- HgGa (P213): rev-vdW-DF2 (remark: doubtful: it includes the strain energy of another functional's geometry) E_f 0.1 eV per atom
- GaMnCu2Se4 (I-4), +0.8% equibiaxial strain in (001): GGA-PBEsol near-Fermi-level density of states (DOS, window half-width ≈ 0.2 eV) 0.348 states/eV per atom, electron spin polarization in an energy window around EF 98.90 %, largest single-site spin moment (m_max) 4.060 μB
- ZnSiN2 (P3m1): WC reciprocal of the direction-averaged inverse hole effective mass 0.602 m₀
- C2Si (Imm2): GGA-PBEsol E_f 0.2 eV per atom